Compound  Case  Method  Remark  Result
clean Ru(0001)  reaction CH3S* + H2 → MeSH + H* at a full inhibitor layer of methanethiol (bound by MeSH → CH3S* + ½ H2; 6.3 per nm²), 1.57 nm² cell, gas at 10 Pa  transition-state theory on r2SCAN+rVV10  this method missed its lab check on layers' densities and losses  Arrhenius activation energy of the reaction from the adsorbed state (250 °C) 0.65 eV; log10 of the prefactor of the reaction from the adsorbed state in s⁻¹ (250 °C) 12.7; log10 of the rate constant of the reaction from the adsorbed state in s⁻¹ (250 °C) 6.4; log10 of the reverse rate constant in s⁻¹ (250 °C) 11.3; Arrhenius activation energy of desorption of the gaseous product (250 °C) 1.01 eV; log10 of the prefactor of desorption of the gaseous product in s⁻¹ (250 °C) 17.2
bare Cu(100)  reaction RuO4 → RuO3* + O*, 1.01 nm² cell, gas at 10 Pa  transition-state theory on rev-vdW-DF2//r2SCAN+rVV10  this method missed its lab check on sticking probabilities; a higher saddle may lie on the way; the path was followed in a higher electronic state  Arrhenius activation energy of the reaction from the adsorbed state (250 °C) 0.26 eV; log10 of the rate constant of the reaction from the adsorbed state in s⁻¹ (250 °C) 9.5; log10 of the reverse rate constant in s⁻¹ (250 °C) 4.5; log10 of the reaction probability per collision (250 °C) 0.0
clean W(110)  reaction HfCp(NMe2)3 → C11H22HfN3* + H* (by C-H scission; HfCp(NMe2)3 = (cyclopentadienyl)tris(dimethylamido)hafnium) at a full inhibitor layer of (dimethylamino)dimethyl(octyl)silane (bound by SiMe2(nOct)(NMe2) → SiC11H26N* + CH3*; 1.3 per nm²), less one molecule per cell,, 1.48 nm² cell  r2SCAN+rVV10  not checked against measurements; the inhibitors move aside, over an unknown barrier  transition-state energy (relative to the separated reactants) -1.31 eV; activation barrier (from the adsorbed state) 0.82 eV; shift of the transition-state energy by the inhibitor (inhibited less uninhibited surface, each at its best site) 1.90 eV; reaction energy (from the separated reactants to the adsorbed products) -2.56 eV
amorphous SiO2 with 4.1 OH per 100 Å² of surface  reaction O-H* + RuCpEt(CO)2 → O-RuEt(CO)2* + CpH (RuCpEt(CO)2 = dicarbonyl(cyclopentadienyl)(ethyl)ruthenium) at a full inhibitor layer of acetic acid (bound by AcOH + OH* → C2H3O2* + H2O; 3.4 per nm²), less one molecule per cell,, 1.45 nm² cell  ωB97M-V//r2SCAN+rVV10  not checked against measurements; one patch of a glass that a learned potential made; the slab has a lower form  transition-state energy (relative to the separated reactants) 1.14 eV; activation barrier (from the adsorbed state) 1.93 eV; shift of the transition-state energy by the inhibitor (inhibited less uninhibited surface, each at its best site) 0.55 eV; reaction energy (from the separated reactants to the adsorbed products) 0.29 eV; reaction energy (from the separated reactants to the separated products) 1.25 eV
p(2×2) asymmetric-dimer structure of clean Ge(100)  reaction PH2(tBu) → PH(tBu)* + H* (PH2(tBu) = (tert-butyl)phosphine), 1.28 nm² cell, gas at 10 Pa  transition-state theory on HSE06-D3(BJ)//r2SCAN+rVV10  r2SCAN+rVV10 missed its lab check on sticking probabilities; a lower path may exist  Arrhenius activation energy of the reaction from the adsorbed state (250 °C) 0.93 eV; log10 of the rate constant of the reaction from the adsorbed state in s⁻¹ (250 °C) 3.8; log10 of the reverse rate constant in s⁻¹ (250 °C) 2.0; log10 of the forward rate per site in s⁻¹, ignoring the reverse reaction (250 °C) 3.7
2×1-reconstructed Si(100) with both atoms of each dimer terminated by one Cl apiece  reaction MoOCl4 → MoOCl4 (which only trades Cl with the surface, and is left with no bond to it), 1.18 nm² cell, gas at 10 Pa  transition-state theory on HSE06-D3(BJ)//r2SCAN+rVV10  r2SCAN+rVV10 missed its lab check on sticking probabilities; a product has no bond to the surface, and might desorb; the saddle covers only part of the step  log10 of the reverse rate constant in s⁻¹ (250 °C) 2.8
bare NiAl(110) slab  reaction MoOCl4 → MoOCl3* + Cl*, 0.92 nm² cell  RPBE//r2SCAN+rVV10  r2SCAN+rVV10 missed its lab check on barriers  activation barrier (from the adsorbed state) 0.05 eV; transition-state energy (relative to the separated reactants) -1.14 eV
amorphous WO3 with 4.1 OH per nm² (a model of tungsten's native oxide), carrying the product of Mo(PhEt)2 → Mo(PhEt)* + PhEt  reaction Mo(PhEt)* + H2 → MoH(PhEt·H)*, 1.46 nm² cell  r2SCAN+rVV10  one patch of a glass that a learned potential made; the precursor's own reaction is doubtful  lower bound on the transition state's imaginary frequency 209 cm-1